Simulation summary

We ran DFT (PBEsol) on 2H-AgGaO₂ (space group P6₃/mmc) (remark: doubtful) and found that its hole mass (harmonic mean over directions) is 1.390 m_e.

We ran LAK on rhombohedral KNbO3 (space group R3m) (-2.25% biaxial strain in the (0001) plane) (remark: doubtful) and found that its hole mass (harmonic mean over directions) is 1.534 m_e.